Simulation summary

Q: What does r²SCAN+rVV10 give for cyclopentadienyltris(dimethylamino)zirconium adsorbed on the pristine W(110) surface (intact molecule, surface coverage 0.88 nm^-2) (remark: partly dissociated, with a bond stretched by over 18%)?
A: The min. d(Zr–W), adsorbate Zr to surface W is 2.96 Å, the min. d(C–W), adsorbate C to surface W is 2.13 Å, the largest adsorption-induced change in Zr-C bond length is 2.023 Å and the largest adsorption-induced change in Zr-N bond length is 0.145 Å.

Q: What does DD-PBE0 on HSE06 geometries give for N<sub>C</sub>-Be<sub>Si</sub> in 4H-SiC (4H polytype, charge 0, spin 1/2, on the hexagonal site of C and the hexagonal site of Si, about Cs symmetry, nucleus: Be with 2 C at 1.81 to 1.82 Å and 1 N at 1.89 Å, part of the defect, 2.22 Å from the atom with the most spin)?
A: The isotropic ⁹Be HFCC a<sub>iso</sub> is 3.04 MHz, the ⁹Be anisotropic hyperfine parameter b (A∥ = a + 2b) is -1.53 MHz and the net spin within the atom's Voronoi cell is 0.062 electrons.

Task: estimate the HISS result for C_O near the a-HfO<sub>2</sub>/a-InGa<sub>3</sub>Zn<sub>2</sub>O<sub>8</sub> interface (z = 6.8 Å into amorphous InGa<sub>3</sub>Zn<sub>2</sub>O<sub>8</sub>, with z = 0 at interface 2) (remark: one site in one model; a metastable level in HSE06; the glass itself may hold the carrier; includes a wider rearrangement of the stack; the same calculation in HSE06 missed its lab check).
Answer: (+1/0) charge transition level above the VBM of amorphous InGa<sub>3</sub>Zn<sub>2</sub>O<sub>8</sub> 3.06 eV and (-1/-2) charge transition level above the VBM of amorphous InGa<sub>3</sub>Zn<sub>2</sub>O<sub>8</sub> 3.26 eV

Task: estimate the r²SCAN+rVV10 result for a gain peak (mostly the Si-H stretch of SiH bonded to two Ge and Si) in the infrared difference spectrum (after less before, reacting groups only, field normal to the surface, 20 cm-1 line width) of the step PH3(g) → PH2* + H* (at the two atoms of one dimer (bare Si and bare Si)) on clean Si0.25Ge0.75(001)-2×1 (2.5 nm² cell) (remark: not checked against measurements; the product may have lower forms).
Answer: per-cell gain in infrared absorption intensity, given as that of one equally tall line 13 km/mol

Q: What does r²SCAN give for a Ga atom (bonded to 5 O; 3.88 Å from the defect) at interstitial H (charge -1; as H on metal; nearest metals Ga at 1.7 Å, Zn at 1.7 Å, Ga at 2.5 Å, In at 3.5 Å and In at 3.6 Å) in amorphous mixed oxide of indium, gallium and zinc in the atomic proportions 2:3:1 (remark: not checked against measurements; a learned potential made the glass; usually not the lowest form at this charge; includes a lasting rearrangement of the glass; without the cell's charged background, about 0.2 eV higher per unit of positive charge; with the core hole its sign may differ)?
A: The initial-state ΔBE(Ga 1s) vs. the Ga mean in the defect-free film is 0.12 eV and the Ga 1s binding energy shift in the initial-state approximation, relative to the same atom without the defect is 0.29 eV.

Task: estimate the r²SCAN result for a Ga atom (bonded to 5 O; to 4 O without the defect; 2.47 Å from the defect) at interstitial H (charge -1; as a hydroxyl; nearest metals Zn at 2.5 Å, Ga at 2.5 Å, Ga at 2.5 Å, Ga at 2.6 Å and Ga at 2.8 Å) in amorphous Ga-Zn-O with Ga:Zn = 5:1 (remark: such values missed their lab check; a learned potential made the glass; metals trap two of the electrons; includes a lasting rearrangement of the glass).
Answer: C_Q(⁷¹Ga) 15.1 MHz and quadrupolar asymmetry parameter η<sub>Q</sub> 0.42

Task: estimate the rev-vdW-DF2 result for Ga in place of one Si atom in the top plane of the Si-terminated ZrSi2(021) surface (axes c < a < b) (remark: this method missed its lab check on pure metals).
Answer: energy change on replacing one silicon atom with gallium drawn from gaseous GaH<sub>3</sub> less 3/2 H<sub>2</sub>, the removed atom going to solid silicon -1.39 eV and E<sub>seg</sub> (vs. equivalent site 5.6 Å deep, negative when this site is preferred) -0.16 eV

Task: estimate the HSE result for W<sub>Hf</sub>-C<sub>O</sub> in monoclinic HfO<sub>2</sub> (charge +1, spin 1/2, on the O site with 4 Hf at a mean 2.20 Å, about C1 symmetry, nucleus: C with 1 W at 1.91 Å and 3 Hf at 2.33 to 2.44 Å, part of the defect and with the most spin) (remark: this charge is never the stable one).
Answer: smallest-magnitude principal component of the carbon-13 HFC tensor -12.9 MHz, principal ¹³C hyperfine coupling constant of intermediate magnitude -22.0 MHz, principal ¹³C hyperfine coupling constant of largest magnitude 150 MHz and core spin-polarisation contribution to the ¹³C Fermi contact term -70.6 MHz

Task: estimate the PBEsol on r²SCAN geometries result for W in solid solution in IrSi (space group Pnma) (element-rich limits at μ<sub>i</sub> = μ<sub>i</sub>(pure element) or where a vacancy formation energy reaches zero, other compounds neglected) (remark: the same calculation in r2SCAN missed its lab check; this route is in doubt).
Answer: equilibrium activation energy for diffusion by the Ir vacancy mechanism, relative to its most stable site (Ir-rich limit) 5.48 eV and Q (V_Ir mechanism, equilibrium, Si-rich, from the most stable site) 3.57 eV

Q: What does RPBE give for Sb/Rh(100), single adatom at a close-packed step?
A: The relative energy of the lower-edge step site (terrace = 0) is -0.131 eV.

Q: What does DD-PBE0 give for interstitial oxygen in amorphous In<sub>2</sub>O<sub>3</sub> (where at net charge 0 the defect is a peroxide dumbbell, its two O ends bound to In at 2.12/2.20 Å and 2.17/2.21 Å respectively) (remark: a learned potential made the glass; not checked against measurements, and a related check on crystals missed; one site in one model; includes a lasting rearrangement of the glass)?
A: The (0/−2) defect level below the bottom of the conduction band is 0.96 eV and the (0/−2) defect level above the top of the valence band is 1.71 eV.

Q: What does r²SCAN+rVV10 give for a shorted capacitor of wurtzite Ga0.67Sc0.33N (0001) between Al-ended NiAl(001) electrodes (8 cation planes thick, ordered alloy with zigzag chains of the rarer cation, CsCl-type NiAl strained to fit the film, abrupt single-domain model, at the interface that the polarization points toward) (remark: not checked against measurements)?
A: The areal density of Ga(film)–Al(electrode) contacts is 7.0 per nm², the min. contact length (film Ga to electrode Al) is 2.57 Å, the average Ga(film)–Al(electrode) contact distance is 2.67 Å, the areal density of Sc(film)–Al(electrode) contacts is 4.7 per nm², the min. contact length (film Sc to electrode Al) is 2.95 Å and the average Sc(film)–Al(electrode) contact distance is 3.05 Å.

Q: What does r²SCAN+rVV10//rev-vdW-DF2 give for the reaction Hf(NH2)F* → Hf(NH)F* + H* on Hf/N-terminated HfN(100) (remark: this method puts whole depositions too far uphill)?
A: The energy of reaction with all species adsorbed separately is -0.53 eV.

Q: What does CCSD(T)//ωB97X-D3(BJ) give for the reaction of SiBr<sub>4</sub> with SiHCl<sub>3</sub> to form SiBr<sub>3</sub>SiCl<sub>3</sub> and HBr in the gas phase (remark: not checked against measurements; its basis overbinds saddles with such heavy atoms, so the barrier is probably too low)?
A: The ΔH‡(298 K) relative to separated reactants on the singlet surface is 286.0 kJ/mol.

Q: What does r²SCAN give for a V_O–H complex near the o-Hf<sub>0.5</sub>Zr<sub>0.5</sub>O<sub>2</sub>(100)/a-SiO<sub>2</sub> interface (depth into orthorhombic Hf<sub>0.5</sub>Zr<sub>0.5</sub>O<sub>2</sub> from interface 1: 0.7 Å) (remark: one site in one model; the defect moves or rebonds away from this site; the passivant doesn't stay bonded at the defect; its depth differs with its charge; not checked against measurements)?
A: The binding energy with respect to atomic H (positive = exothermic binding), q = +2 → +2 is 0.64 eV.

Q: What does HSE give for a Si atom (bonded to 4 O at 1.59 to 1.67 Å; 4.8 Å from the defect's centre; 1.3 Å into the amorphous SiO2 from the interface) at interstitial H (charge +1; 2.3 Å into the amorphous SiO2 from the interface) in a stack of amorphous Al2O3 on amorphous SiO2 (remark: one small model of the interface; includes a wider rearrangement of the stack)?
A: The q<sub>IAO</sub>(Si) in the ground state is 1.82 e.

Q: What does GGA-PBEsol give for polar orthorhombic (Pca21) Hf0.5Zr0.5O2 with Sn on 6.25% of the cation sites ((111) film at 0% biaxial strain, one quasi-random Hf15Zr15Sn2O64 cell, uniform polarization reversal with the polar and spacer layers swapping roles) (remark: not checked against measurements; another path to the same state is lower)?
A: The barrier height for polarization switching is 70.3 meV per formula unit.

Task: estimate the rev-vdW-DF2 result for a Pt monomer on bare InAs(110) (remark: the same calculation in r2SCAN+rVV10 missed its lab check on barriers; the adatom is metastable, as it's lower once it enters or rearranges the surface; it may sink or react before it hops).
Answer: adatom migration barrier for hopping in the second most favorable direction 1.199 eV

Task: estimate the r²SCAN molecular dynamics result for one impact of a neutral 15 eV Ar atom on bare Si0.5Ge0.5(100), with buckled dimers (p(2×2)) (incident along the normal, aimed at a point 0.1 Å from the middle of the widest gap between the top atoms, on a line that passes 0.51 Å from Ge 2.9 Å below the top and 1.52 Å from Ge 4.3 Å below the top, slab at 0 K, depths below the host's highest atom, negative above it) (remark: one trajectory, not a mean).
Answer: projectile depth after 48.7 fs 1.28 Å, projectile depth after 63.6 fs 1.41 Å, projectile depth after 91.8 fs 1.04 Å, projectile depth after 121.5 fs 0.13 Å, projectile depth after 161 fs -1.58 Å and projectile depth after 186.6 fs -2.75 Å

Q: What does r²SCAN give for V at the Σ19 (116)[1-10] symmetric tilt grain boundary in bcc Mo (one solute atom per 0.61 nm²) (remark: not checked against measurements)?
A: The energy change on moving the solute from a substitutional site in bulk Mo to its most stable site on either fracture surface is -0.07 eV.

Q: What does r²SCAN+rVV10 give for the reaction Si-CH3 + HBr → Si-Br + CH4 of one molecule with one Si-CH3 bond in hydrogenated amorphous SiC with 42 atomic percent hydrogen (simulated as Si<sub>40</sub>C<sub>44</sub>H<sub>60</sub>) (saddle-point configuration, typical Si–C bond 1.89 Å, attacked Si with 4 C, leaving C bonded to 3 H and 1 Si, angles to the bond 111°, 111° and 112°) (remark: the glass is a bond-switching model)?
A: The attacked-Si Bader charge is 2.68 e, the Bader charge of the leaving carbon is -0.68 e, the Bader charge of the bromine from the molecule is -0.59 e and the Bader charge of the transferred hydrogen is 0.26 e.

Q: What does PBEsol at r²SCAN's lattice give for B on Be's site next to B on Be's site in wurtzite BeO (space group P63mc) (charge -2, C1 symmetry)?
A: The d<sub>min</sub>(B–O) at the defect is 1.401 Å and the length of the 2nd shortest B–O bond at the defect center is 1.448 Å.

Task: estimate the PBEsol on HSE06 geometries result for an O vacancy with 2 N in place of 2 O beside it (charge +2; 0.6 Å into the amorphous Al2O3 from the interface; nearest its centre are N at 0.5 Å, N at 1.1 Å and Al at 1.8 Å) in a stack of a-Al<sub>2</sub>O<sub>3</sub>/a-InGaZnO<sub>4</sub> stack (remark: atoms' shifts narrowly missed their lab check; one small model of the interface; includes a wider rearrangement of the stack; an unsure alignment; atoms move off their sites).
Answer: defect-induced O 1s core-level binding energy shift (initial-state approximation, single atom at 3.5 Å from the defect centre, 3rd highest in value of 3 groups there) 0.01 eV, defect-induced O 1s XPS binding energy shift in the initial-state approximation for an atom located 3.5 Å from the center of the defect, ranked 2nd of the 3 types there in descending order of value 0.26 eV, defect-induced ΔE<sub>B</sub>(O 1s) (initial state, one atom 3.5 Å from the defect center, highest of 3 distinct values there) 0.36 eV, defect-induced initial-state O 1s CLS of a single atom at 3.6 Å from the centre of the defect 0.59 eV, defect-induced initial-state O 1s CLS of a single atom at 3.7 Å from the centre of the defect 0.49 eV and defect-induced initial-state O 1s CLS of a single atom at 4.0 Å from the centre of the defect 0.40 eV

Q: What does HSE give for H<sub>i</sub>-P<sub>Si</sub> in ZrSiO<sub>4</sub> (space group I4<sub>1</sub>/amd) (charge -1, spin 1/2, about C1 symmetry, nucleus: O with 1 Si at 1.61 Å and 2 Zr at 2.19 to 2.20 Å, 2.2 Å from the atom with the most spin) (remark: this charge is never the stable one; the sign means little, as η is near 1)?
A: The ¹⁷O quadrupolar coupling constant C<sub>Q</sub> is -2.84 MHz and the electric field gradient asymmetry parameter is 0.91.